An In atom (bonded to 5 O at 2.09 to 2.18 Å) in amorphous mixed oxide of indium, gallium and zinc in the atomic proportions 5:1:6 (pristine, quenched model 5) was studied in DFT-r2SCAN (remark: such values missed their lab check, which had only other elements; a learned potential made the glass), where its ¹¹⁵In C_Q equals 183 MHz and its quadrupole asymmetry parameter η equals 0.38.

An Al atom (bonded to 3 Cl, and to F of the surface) of intact adsorbed AlCl3 on F-terminated Si(100)-(2×1) (one F per dimer atom) (adsorbed at a surface density of 0.85 × 10¹⁴ per cm²) was studied in PBEsol ΔSCF on r2SCAN+rVV10 geometries (remark: not checked against measurements; at best metastable, as a reacted form is lower), where its E_B(Al 2p3/2) − E_B(Al 2p3/2 of Al bonded to 3 Cl in gas-phase AlCl3) equals -1.33 eV.

The etch step (*N)3SiF + HF(g) → (*N)2SiF2 + *NH (HF breaking the Si-N back bond, with a neighbouring group of the surface as the proton's relay) on a-Si3N4 surface at coverages of 4.3 nm⁻² for NH2 and 4.3 nm⁻² for NH (reacting Si: initial d(Si-F) = 1.61 Å, d(Si-N) = 1.74, 1.74, 1.75 Å, 1.74 Å bond broken, 1.16 nm² supercell) was studied in rev-vdW-DF2//r2SCAN+rVV10 (remark: not checked against measurements; its edge-sharing tetrahedra may be unusually reactive; one patch of a glass that a learned potential made; one site of one small amorphous model; the surface is metastable, as it has a lower form), where its ΔE (separated reactants → product) equals -1.04 eV.

Within DFT-HSE06, the (S_N–Va_Ga) defect complex in gallium nitride (charge 0, spin 1, about C1 symmetry, nucleus: N with 3 Ga at 1.93 to 1.94 Å, with the most spin, mean of 2 alike) is found to have a p-orbital spin population in the atom's PAW sphere of 0.545 electrons.

Within harmonic transition-state theory on r2SCAN+rVV10//rev-vdW-DF2, the reaction Ru(Me-amd)2(CO)2* → Ru(Me-amd)2(CO)* + CO* on Al-terminated RuAl(100) precovered with 4.3 C2H5 per nm² (1.61 nm² cell, Me-amd: N,N'-dimethylacetamidinate) (remark: the same calculation in rev-vdW-DF2 missed its lab check on clean surfaces' barriers; may be too fast, as any rise to the separated fragments isn't counted) is found to have a log₁₀ of the forward rate constant k_f (s⁻¹) at 200 °C of -9.7, a log₁₀ of the forward rate constant k_f (s⁻¹) at 300 °C of -6.7, a log₁₀ of the forward rate constant k_f (s⁻¹) at 400 °C of -4.5 and a log10(reaction probability per collision from the gas) at 300 °C, site blocking by the layer ignored of -17.3.

Within LAK on r2SCAN geometries, a Zn atom (bonded to 4 O; 3.07 Å from the defect) at interstitial H (charge +1; as a hydroxyl; nearest metals Ga at 2.3 Å, Ga at 2.5 Å, Zn at 2.6 Å, Ga at 2.6 Å and Zn at 3.1 Å) in amorphous Ga-Zn oxide (Ga:Zn = 5:1) (remark: such values missed their lab check; a learned potential made the glass) is found to have a ⁶⁷Zn NMR quadrupolar coupling parameter C_Q of -11.8 MHz.

A Ga atom (bonded to 4 O; 3.85 Å from the defect) at an O vacancy (charge 0; the missing O was bonded to 2 In and 1 Zn; nearest metals In at 2.0 Å, Zn at 2.3 Å, In at 2.6 Å, Zn at 2.6 Å and In at 3.0 Å) in amorphous mixed oxide of indium, gallium and zinc in the atomic proportions 2:1:3 was studied in LAK on r2SCAN geometries (remark: such values missed their lab check; a learned potential made the glass; it may ionize in a larger cell), where its gallium-71 quadrupolar coupling C_Q equals 17.9 MHz.

Ga diffusion in bulk fcc Ir was studied in DFT-r2SCAN (remark: this method missed its lab check), where its migration energy of the substitutional gallium–iridium vacancy complex equals 2.41 eV.

the reaction Al(iPr-amd)I* → Al(iPr-amd)* + I* on Al/Cu-terminated θ-CuAl2(101) (iPr-amd: N,N'-diisopropylacetamidinate) was studied in harmonic transition-state theory on optB88-vdW//rev-vdW-DF2 (remark: the same calculation in rev-vdW-DF2 missed its lab check on barriers), where its log₁₀ of the forward rate constant k_f (s⁻¹) at 200 °C equals 12.5, its log₁₀ of the forward rate constant k_f (s⁻¹) at 300 °C equals 12.9, its log₁₀ of the forward rate constant k_f (s⁻¹) at 400 °C equals 13.1 and its log10 of the reverse rate constant in s⁻¹ at 300 °C, per site at unit coverages equals 13.1.

the reaction 1/2 [RhCl(CO)2]2(g) + 1/4 N2H4(g) → Rh(s) + 2 CO(g) + 1/4 N2(g) + HCl(g) was studied in r2SCAN+rVV10//rev-vdW-DF2 (remark: this method missed its lab check, putting depositions too far uphill), where its Gibbs reaction energy at 200 °C, all gases at 1 bar each equals -0.09 eV and its Gibbs reaction energy at 300 °C, all gases at 1 bar each equals -0.43 eV.

Within r2SCAN+rVV10, an O atom (in C6H15O3Ti; bonded to C and Ti) of the adsorbed product of the step O-Ti(OiPr)3* + H2O → O-Ti(OH)(OiPr)2* + iPrOH (earlier: Ti(OiPr)4 binds at O-H and loses OiPr as iPrOH) on hydroxylated monoclinic HfO2(-111) surface (2.3 terminal OH/nm², 2.3 bridging OH/nm²) (adsorbed at a surface density of 0.76 × 10¹⁴ per cm²) (remark: the product may have lower forms) is found to have an internuclear distance of the oxygen-carbon bond of 1.41 Å, an internuclear distance of the oxygen-titanium bond of 1.80 Å and a Δz above the uppermost heavy atom of the adsorbate-free surface of 2.4 Å.

the gas-phase protolysis Pt(CH3)3Cp + HBr → Pt(CH3)3Br + CpH was studied in transition-state theory with Eckart tunneling on r2SCAN-D4//ωB97X-D3(BJ) (remark: the same calculation in ωB97M-V missed its lab check on rates), where its log10 k at 100 °C (high-pressure limit, k in cm³ molecule⁻¹ s⁻¹) equals -21.4, its log10 k at 200 °C (high-pressure limit, k in cm³ molecule⁻¹ s⁻¹) equals -19.8, its log10 k at 300 °C (high-pressure limit, k in cm³ molecule⁻¹ s⁻¹) equals -18.6 and its log10 k at 400 °C (high-pressure limit, k in cm³ molecule⁻¹ s⁻¹) equals -17.8.

An O atom (in CrHO3; bonded to Cr; one of 2 alike) of the adsorbed product of the step O-CrO2Cl* + H2O → O-CrO2(OH)* + HCl (earlier: CrO2Cl2 binds at O-H and loses Cl as HCl) on OH-terminated α-cristobalite SiO2(101) bearing 4.9 single Si–OH groups per square nanometer (adsorbed at a surface density of 0.61 × 10¹⁴ per cm²) was studied in r2SCAN+rVV10 (remark: the product may have lower forms), where its internuclear distance of the oxygen-chromium bond equals 1.56 Å and its Δz above the uppermost heavy atom of the adsorbate-free surface equals 2.7 Å.

Within optB88-vdW//rev-vdW-DF2, the reaction NiCl2* → NiCl* + Cl* on Si-terminated NiSi2(111) precovered with 8.7 Cl per nm² (1.15 nm² cell) (remark: the same calculation in rev-vdW-DF2 missed its lab check on clean surfaces' barriers; the surface itself rearranges; the layer rearranges into a higher form than its reference, and a lower one may exist; the saddle has no imaginary mode on a rigid slab) is found to have a reverse E_a relative to isolated adsorbed products of 1.03 eV.

An O atom (bonded to 1 In, 2 Ga and 1 Zn; 3.38 Å from the defect) at interstitial H (charge -1; as a hydroxyl; nearest metals Ga at 2.4 Å, In at 2.4 Å, Ga at 2.5 Å, Zn at 2.6 Å and Ga at 2.7 Å) in amorphous mixed oxide of indium, gallium and zinc in the atomic proportions 1:4:1 was studied in LAK on r2SCAN geometries (remark: such values missed their lab check; a learned potential made the glass; metals trap two of the electrons, and in HSE06 such forms are almost never as stable as charge +1), where its ¹⁷O quadrupole coupling constant (C_Q) equals -2.38 MHz.

Sr adatom on freestanding 1H-MoS2 (monolayer) with one Mo atom substituted by Nb was studied in rev-vdW-DF2 on r2SCAN+rVV10 geometries (remark: the same calculation in r2SCAN+rVV10 missed its lab check), where its binding strength at the deepest site, measured from the isolated atom (positive if bound) equals 3.09 eV, its energy of the transition state for crossing the sheet, with the free atom as zero equals 6.12 eV, its energy of the lowest-energy site referenced to the adatom on the pristine sheet equals -1.79 eV and its relative energy of the pass-through transition state (zero: adatom on pristine sheet) equals 7.42 eV.